DFT results

Calculations on gas-phase elimination of an atomic oxygen anion from PtO(OH)₂⁻ to leave Pt(OH)₂ with ωB97M-V//ωB97X-D3(BJ) (remark: not checked against measurements; unsure, as CCSD(T) disagrees; a ground state's spin is unsure) yield a dissociation energy at 0 K of 4.13 eV. Calculations on interstitial hydrogen in low-density amorphous InGaZnO₄ (4.75 g/cm³) (32 sampled electron trap sites, EF at the CBM) with HSE06 (remark: a learned potential made the glass) yield a share of sites whose stable charge is +1 of 91 % and a share of sites whose stable charge is -1 of 9 %. With ωB97M-V/SMD//B3LYP-D4, we obtain for the second transition state in the aqueous cleavage of the Si-N bond of Si(NHSiH3)2(OH)-NHSiH3 (a cluster model of silicon nitride) by HF with acetic acid (3 further explicit waters, etchant at 1 mol/L, its parts already together, associative path; at this point: Si-N breaks) a Si-N Wiberg bond order (bond to the leaving group) of 0.16, an intrinsic atomic orbital charge on the central Si of 1.85 e and an intrinsic atomic orbital charge on the leaving N of -0.99 e. Calculations on a surface Al atom (bonded to 3 O, and to N of the adsorbate; 0.5 Å above the adsorbate-free surface's top heavy atom) beside the adsorbed product of the step SiMe2(NMe2)2 → SiMe2(NMe2)* + NMe2* on clean α-Al₂O₃(0001) (surface concentration Γ = 0.73 nm⁻²) with r²SCAN on r²SCAN+rVV10 geometries (remark: the product may have lower forms) yield a Bader charge of Al (ground state) of 2.47 e and a Bader charge of Al (with the core hole, counting its charge) of 2.94 e. With LAK on r²SCAN geometries, we obtain for an O atom (bonded to 1 In and 3 Zn at 1.95 to 2.19 Å) in amorphous mixed oxide of indium, gallium and zinc in the atomic proportions 2:1:3 (pristine structure from quench run 2) (remark: such values missed their lab check; a learned potential made the glass) a quadrupole coupling C_Q of ¹⁷O of -1.12 MHz. With B2GP-PLYP-D3(BJ)//ωB97X-D3(BJ), we obtain for the gas-phase ion-pair formation e⁻ + MoF2Cl2 → MoF2Cl⁺ + Cl⁻ + e⁻ (remark: not checked against measurements) a thermochemical threshold energy at 0 K of 9.03 eV. With PBE0-D3(BJ)//ωB97X-D3(BJ), we obtain for the gas-phase dissociative electron attachment e⁻ + Sn(iPr)(NMe2)2 → Sn(iPr)(NMe2) + NMe2⁻ (remark: not checked against measurements) a thermochemical threshold energy at 0 K of 0.70 eV. Calculations on SiHCl(a) → SiH(a) + Cl(a) on the Si-terminated (112) face of the tetragonal polymorph of MoSi₂ with r²SCAN+rVV10//rev-vdW-DF2 (remark: not checked against measurements; the surface itself rearranges) yield a reaction energy (each species adsorbed separately) of -0.39 eV. With binary-encounter-Bethe (BEB) theory on Hartree-Fock orbitals with an ωB97M-V threshold, we obtain for gaseous n-C3F7OCF=CF2 (name: perfluoro(propyl vinyl ether)) (remark: not checked against measurements) a total electron-impact ionization cross section at 100 eV of 16.3 Å², a total electron-impact ionization cross section at 200 eV of 15.6 Å², a total electron-impact ionization cross section at 500 eV of 10.6 Å² and a total electron-impact ionization cross section at 1000 eV of 6.81 Å². With r²SCAN+rVV10, we obtain for interstitial As in zinc-blende InP (F-43m) (remark: the guest may have taken a host atom's site) a distance from the As atom to its nearest neighbour, P (charge +2) of 2.42 Å, a distance from the As atom to its nearest neighbour, P (charge +1) of 2.49 Å and a distance from the As atom to its nearest neighbour, In (charge 0) of 2.55 Å. Calculations on a bilayer of WSSe (S-W-Se from the bottom) on MoSSe (S-Mo-Se from the bottom) in AbA BcB stacking (registry given bottom first, anions in caps, strained to a shared lattice constant a) with optB86b-vdW (remark: not checked against measurements) yield an electrostatic potential step (vacuum above minus below) of 1364.3 mV, an interlayer shear mode of rigid layers of 18.4 cm-1 and an interlayer breathing mode of rigid layers of 29.8 cm-1. With RPBE//rev-vdW-DF2, we obtain for the dissociation of adsorbed CHNH into adsorbed HCN and H on Ni(111) (remark: not checked against measurements) a reaction energy (each species adsorbed separately) of -0.14 eV. With r²SCAN+rVV10, we obtain for the reaction Hf-O + HF → Hf-F + H-O of one molecule with one Hf-O bond in HfAl₂O₅ in the amorphous state (at one 2.01 Å bond picked for a low transition state, with the attacked Hf bonded to 6 O, and the leaving O to 2 Al and 1 Hf at angles of 107° and 136° to the bond, before the molecule comes) (remark: a learned potential made the glass) a Bader charge of the attacked Hf of 2.62 e and a Bader charge of the leaving O of -1.51 e. With RPBE, we obtain for a regular Zn-O bond near the interface of amorphous Al2O3 on amorphous InGaZn4O7 (0.1 Å into the amorphous InGaZn4O7 from interface 2, total charge 0, reaction: Zn-O + H2O → Zn-OH + H-O) (remark: one path at one site in one model; the bonds that change differ from those named; an end point may not be fully relaxed; the path dips below its end; not checked against measurements) an energy of the final state relative to the neutral site alone and H2O in the gas of 1.75 eV. With scalar-relativistic ωB97M-V, we obtain for an isolated pair of neutral Pt and Pb atoms (lowest electronic state found, spin-unrestricted) (remark: unlike r2SCAN's) a net number of unpaired spins (0.5 Å apart) of 2. Calculations on an O atom (bonded to 1 In, 1 Ga and 1 Zn; to 1 In, 1 Ga and 2 Zn without the defect; 3.99 Å from the defect) at interstitial H (charge +1; as a hydroxyl; nearest metals In at 2.4 Å, In at 2.6 Å, Ga at 2.7 Å, In at 3.1 Å and In at 3.3 Å) in amorphous mixed oxide of indium, gallium and zinc in the atomic proportions 2:2:1 with r²SCAN (remark: not checked against measurements; a learned potential made the glass; includes a lasting rearrangement of the glass; without the cell's charged background, about 0.2 eV higher per unit of positive charge; with the core hole its sign may differ) yield an initial-state O 1s binding-energy shift (relative to its element's mean in the defect-free film) of -0.12 eV and an initial-state O 1s binding-energy shift (relative to the same atom without the defect) of 0.22 eV. With TASK on r²SCAN geometries, we obtain for InP (F-43m) at a substitutional C doping level of 6.1×10²⁰ cm⁻³ (P-site dopant fraction x = 3.12%) (ordered doping with neutral centers, lattice parameters constrained to undoped r2SCAN+rVV10 values, excluding spin-orbit coupling) (remark: not checked against measurements) a Fermi level below the valence band edge (undoped host with as many holes in rigid bands) of 0.183 eV and a density of states at the Fermi level (undoped host with as many holes in rigid bands) of 5.1e+21 per eV per cm³. With r²SCAN, we obtain for non-defect Si-O bond near the interface of a-SiO₂ covered by a-ZrO₂ (1.4 Å into the amorphous SiO2 from interface 1, total charge 0, reaction: Si-O + H2 → Si-H + H-O) (remark: one path at one site in one model; not checked against measurements) a forward barrier of 3.98 eV. Calculations on near-interface oxygen vacancy in a-Al₂O₃/a-InGaZnO₄ (a-InGaZnO₄ side, 2.4 Å from interface 1, local coordination 2 Ga + 1 Zn) with TASK (remark: one site in one model; shallow levels aren't counted; a nearby site is lower; a lower state of another sort isn't counted; a lower structure may be missing) yield a stable charge with the Fermi level at the VBM of amorphous InGaZnO4 of 2 e and a stable charge with the Fermi level at the CBM of amorphous InGaZnO4 of 0.00 e. Calculations on gaseous GaMe(NMe2)2 (name: bis(dimethylamido)(methyl)gallium) with PBE0-D3(BJ)//ωB97X-D3(BJ) (remark: not checked against measurements) yield an adiabatic ionization energy of 7.11 eV. With harmonic transition-state theory on r²SCAN+rVV10//rev-vdW-DF2, we obtain for the reaction Ru(acac)3* → Ru(CH3C(O)CC(CH3)O)(acac)2* + H* on Al-terminated RuAl(100) precovered with 1.2 acac per nm² (1.61 nm² cell, acac: acetylacetonate) (remark: the same calculation in rev-vdW-DF2 missed its lab check on clean surfaces' barriers; the barrier may be too high, as the path starts above the reactants' lowest state; any barrier to entering the layer is left out; may be too fast, as any rise to the separated fragments isn't counted) a log10 of the reaction probability per collision from the gas (300 °C, if the layer doesn't block it) of 0.0. Calculations on a regular O atom near the interface of amorphous Al2O3 on amorphous InGa3Zn2O8 (1.2 Å into the amorphous Al2O3 from interface 1, total charge +1, reaction: O-H → H on another O, sought towards the channel's middle) with HSE06 + transition-state theory with a kT/h prefactor (remark: one path at one site in one model; the products have a lower arrangement; not checked against measurements) yield a log10 of the zero-point-corrected reverse rate per second (at 125 °C) of 1.4 and a log10 of the zero-point-corrected reverse rate per second (at 400 °C) of 6.3. With transition-state theory on ωB97M-V//r²SCAN+rVV10, we obtain for the reaction [C2H5O]* + MoO2Cl2 → Cl* + [C2H5O]MoO2Cl at a full inhibitor layer of ethanol (bound by EtOH + OH* → C2H5O* + H2O; 4.1 per nm²) on amorphous TiO2 with 4.1 OH per nm² (1.46 nm² cell, gas at 10 Pa) (remark: not checked against measurements; in the adsorbed product the ligand only bridges to the surface; one patch of a glass that a learned potential made; with estimated vibrations) a Arrhenius activation energy of desorption of the gaseous product (400 °C) of 0.96 eV and a log10 of the rate constant of desorption of the gaseous product in s⁻¹ (400 °C) of 11.9. Calculations on the splitting of surface-bound CH₃C(O)₂CHC(CH₃)O into surface-bound acac and one O adatom on the (111) face of iridium (acac: acetylacetonate) with harmonic transition-state theory on RPBE//rev-vdW-DF2 yield a log10 of the forward rate constant in s⁻¹ (200 °C) of 1.6, a log10 of the forward rate constant in s⁻¹ (300 °C) of 3.6, a log10 of the forward rate constant in s⁻¹ (400 °C) of 4.9 and a log10 of the backward rate constant in s⁻¹ (300 °C, per site at unit coverages) of 2.4.